| Formula | Space group | Theory | Cell volume per atom [Å³ per atom] |
|---|---|---|---|
| Cs2RuCl5Br | I4mm | DFT-PBEsol | 29 |